First-principles data

formula, case, functional, remark, result
amorphous In-Ga oxide (In:Ga = 1:2), "Ga atom (bonded to 4 O; 3.71 Å from the defect) at interstitial H (charge -1; as H on metal; nearest metals In at 1.9 Å, In at 2.0 Å, Ga at 3.2 Å, Ga at 3.2 Å and In at 3.5 Å)", r2SCAN, such values missed their lab check; a learned potential made the glass; usually not the lowest form at this charge; includes a lasting rearrangement of the glass, ⁷¹Ga NMR quadrupolar coupling parameter C_Q 22.6 MHz; asymmetry parameter of the nuclear quadrupole interaction 0.81
amorphous Ga-Zn mixed oxide with a molar Ga-to-Zn ratio of 1:1, "Ga atom (bonded to 4 O; 3.48 Å from the defect) at an O vacancy (charge 0; the missing O was bonded to 2 Ga and 1 Zn; nearest metals Ga at 1.5 Å, Ga at 1.7 Å, Zn at 2.5 Å, Ga at 3.5 Å and Ga at 3.8 Å)", r2SCAN, such values missed their lab check; a learned potential made the glass, ⁷¹Ga NMR quadrupolar coupling parameter C_Q 11.6 MHz; asymmetry parameter of the nuclear quadrupole interaction 0.54
amorphous oxide with a metal composition of In:Ga:Zn = 2:1:3, "Ga atom (bonded to 4 O; 2.71 Å from the defect) at interstitial H (charge -1; as H on metal; nearest metals In at 1.9 Å, In at 2.5 Å, In at 2.5 Å, Zn at 2.5 Å and Ga at 2.7 Å)", HSE06 on r2SCAN geometries, such values missed their lab check; a learned potential made the glass; usually not the lowest form at this charge, ⁷¹Ga NMR quadrupolar coupling parameter C_Q 17.6 MHz
amorphous oxide with a metal composition of In:Ga:Zn = 1:4:1, "Ga atom (bonded to 5 O; 3.21 Å from the defect) at an O vacancy (charge +2; the missing O was bonded to 3 In and 1 Ga; nearest metals In at 2.4 Å, In at 2.5 Å, In at 2.5 Å, Ga at 2.5 Å and Ga at 3.2 Å)", LAK on r2SCAN geometries, such values missed their lab check; a learned potential made the glass; includes a lasting rearrangement of the glass, ⁷¹Ga NMR quadrupolar coupling parameter C_Q -30.6 MHz